Calculated properties

crystal, space group, theory, remark, effective mass of electrons [mₑ]
monoclinic S4 Te3 Y4, "C2/m, #12", GGA-PBEsol, -, 0.31
rhombohedral Br2 H1 K1, "R3̄m, #166", vdW-DF2, doubtful: it relaxed to a cell whose proportions differ from the given one's by over 8%, 0.37